{"formula": "1T-HfSe2", "sg": "P-3m1", "case": "at 4 GPa", "xc": "PBE+D3(BJ)", "lattice constant a [Å]": 3.642, "lattice constant c [Å]": 5.801, "density [g/cm³]": 8.386, "mean distance to the nearest neighbour [Å]": 2.642, "shortest distance from Se to its first shell of neighbours [Å]": 2.642, "longest distance from Se to its first shell of neighbours [Å]": 2.642, "lab value": "HfSe2 (P-3m1) at ambient pressure: a = 3.747 Å, density = 7.46 g/cm³"}
{"formula": "SrEu2In4Sn", "sg": "Cmcm", "xc": "PBE+U", "net magnetic moment [μB per atom]": 1.79}
{"formula": "monoclinic Al2CoNi", "sg": "P2_1", "case": "under uniaxial strain of -1% in the [100] direction", "xc": "EAM (force field)", "volume [Å³ per atom]": 11.7}
{"formula": "InAlPSb", "sg": "R3m", "case": "+3% biaxial strain in the (0001) plane", "xc": "SevenNet-0 (machine-learned potential)", "volume [Å³ per atom]": 28.4}